Within r2SCAN on r2SCAN+rVV10 geometries, a surface Ge atom (bonded to 4 Ge; 2.9 Å below the surface's top heavy atom; one of 8 alike) of Ge(100)-(2×1), with one OH and one H on each dimer, and every OH on the same side of the row is found to have a Bader charge on Ge in the ground state of -0.05 e, a Bader charge on Ge in the core-hole state, including the charge of the hole of -0.39 e and a difference between the highest and lowest initial-state Ge 3d5/2 shifts of like atoms of 0.06 eV.